| Compound | Symmetry | Method | Enthalpy of formation [eV/atom] |
|---|---|---|---|
| KNaO6At2 | R3 | hybrid DFT (HSE06) | -0.88 |
| YSc2Ga2N5 | R-3m | r²SCAN+D3(BJ) | -1.34 |
| MgTi2Ta | Cmmm | BEEF-vdW | 0.08 |
| SrIrZn2 | R3m | PET-OMat-S (machine-learned potential) | -0.30 |
| CaZn3SSe3 | P3m1 | DFT-PBEsol | -0.89 |
| ZrV2C2 | R-3m | vdW-DF-cx | -0.59 |
| BiSb3S2Te4 | R3m | rVV10 | -0.20 |
| Ba2GeTe2F2 | P-4m2 | DFT (r2SCAN) | -2.34 |